The (0001) surface plane of Pt2PdNi2 in R-3m, no. 166 (slab: large) was studied in r²SCAN, where its r²SCAN adsorption energy of F equals 0.86 eV.
Within r²SCAN, the (001) surface of B19 MoIr in Pmma (slab: large) is found to have a r²SCAN adsorption energy of F of -0.72 eV.
The (001) surface plane of Ni2CuKO6 in Cmcm, no. 63 (slab: large) was studied in r²SCAN, where its r²SCAN adsorption energy of F equals 1.01 eV.
Within r²SCAN, the (110) surface of B11 TiAu in P4/nmm (slab: large) is found to have a r²SCAN adsorption energy of F of -2.36 eV.
The (100) surface plane of Pt2IrRu3Ni in Pnma, no. 62 was studied in r²SCAN, where its r²SCAN adsorption energy of F equals 0.96 eV.
Within r²SCAN, the (0001) surface plane of Au2Ta4C3 in P-3m1, no. 164 (slab: large) is found to have a r²SCAN adsorption energy of F of -0.02 eV.
The (110) surface plane of zinc-blende CoN (slab: large) was studied in r²SCAN, where its r²SCAN adsorption energy of F equals -0.13 eV.